DFT results

Compound  Symmetry  System  Theory  Remark  Result
2H-MoTe2  P63/mmc  Bi on Te's site  r²SCAN+rVV10 with HSE06 band edges + a hydrogenic model with r²SCAN's band mass  spin-orbit coupling matters here, and is left out; this method missed its lab check  transition level above valence band (0/-1) 0.08 eV; transition level below conduction band (0/-1) 1.11 eV
substitutional defect Pd_S in an unsupported 2H-WS₂ sheet one monolayer thick  -  -  r²SCAN+rVV10 + SOC  such values missed their lab check  transition level above valence band (0/-1) 1.89 eV; transition level below conduction band (0/-1) -0.17 eV; transition level relative to the vacuum level (0/-1) -3.84 eV
a vacancy of Ga in free-standing monolayer GaTe  -  -  rev-vdW-DF2  such values missed their lab check  transition level above valence band (-1/-2) 2.12 eV; transition level below conduction band (-1/-2) -0.66 eV; transition level relative to the vacuum level (-1/-2) -3.38 eV
sinoite (N₂OSi₂)  -  complex formed by fluorine incorporated on the oxygen sublattice and an oxygen-on-nitrogen antisite defect, in its lowest form at each charge  DFT-HSE06  not checked against measurements  transition level above valence band (0/-2) 5.33 eV; pressure coefficient of the transition level's height above the valence band (0/-2) 25 meV/GPa; pressure coefficient of the transition level's depth below the conduction band (0/-2) 33 meV/GPa
HfZrO4  P21  Ge on Zr's site, an ordered alloy  DD-RSH-CAM  -  transition level above valence band (0/-2) 4.63 eV; transition level below conduction band (0/-2) 2.11 eV
Cu2O  Pn-3m  Zn on Cu's site, in its lowest form at each charge  DD-r²SCAN  not checked against measurements  transition level above valence band (0/-1) 1.79 eV; pressure coefficient of the transition level's height above the valence band (0/-1) 2 meV/GPa; pressure coefficient of the transition level's depth below the conduction band (0/-1) 18 meV/GPa
wurtzite BeO  -  nitrogen incorporated on the oxygen sublattice  DFT-HSE06  a charge may not be stable; the carriers may be the host's own; the host's gap may be too narrow; not checked against measurements  transition level above valence band (+4/+3) 0.21 eV; transition level below conduction band (+4/+3) 9.35 eV
wurtzite CdS  P6₃mc  boron incorporated on the sulfur sublattice  DD-RSH-CAM  -  transition level above valence band (+3/+1) 1.38 eV; transition level below conduction band (+3/+1) 1.43 eV; transition level above valence band (+1/-1) 2.32 eV; transition level below conduction band (+1/-1) 0.49 eV
ZrO2  P42/nmc  interstitial Fe  DD-RSH-CAM  a lower state may be missing; less sure for a partly filled d or f shell; an unsure finite-size correction; this method missed its lab check  transition level above valence band (+6/+5) 1.26 eV; transition level below conduction band (+6/+5) 5.41 eV
GeSi₃  P4̄m2  nickel interstitial defect, an ordered alloy  DD-RSH-CAM  a lower state may be missing; less sure for a partly filled d or f shell; this method missed its lab check  transition level above valence band (+1/0) 0.84 eV; transition level below conduction band (+1/0) 0.05 eV
S replacing one Sn atom in isolated 1L puckered SnS  -  -  r²SCAN+rVV10  one charge is never the lowest in HSE06 (negative U); such values missed their lab check  transition level above valence band (+2/+1) -0.08 eV; transition level below conduction band (+2/+1) 1.95 eV; transition level relative to the vacuum level (+2/+1) -5.03 eV
Zn replacing one Ge atom in isolated 1L puckered GeSe  -  -  dielectric-dependent range-separated hybrid r²SCAN  such values missed their lab check  transition level above valence band (0/-1) 2.16 eV; transition level below conduction band (0/-1) 0.49 eV; transition level relative to the vacuum level (0/-1) -3.35 eV